Calculated properties

Formula & System & Theory & Mean separation of the defect's carbon atom from 2 neighbouring oxygen atoms [Å] \\
\hline
α-Al2O3 & C substitutional on O neighboring a Zn substitutional on Al (C_O–Zn_Al), C1 geometry, q = +2 & RPBE at r²SCAN's lattice & 1.438 \\